DFT results

reduced-density amorphous InGaZnO$_4$ (ρ = 5.24 g cm⁻³), O atom (bonded to 1 In and 2 Ga at 1.85 to 2.18 Å), undefected host, quenched structure no. 4 | r²SCAN (remark: such values missed their lab check; a learned potential made the glass) | NQCC C_Q for ¹⁷O: 6.17 MHz | quadrupolar asymmetry parameter η$_Q$: 0.18